## Ti3N (P6322)
rev-vdW-DF2 results
mean atomic volume: 13.7 Å³ per atom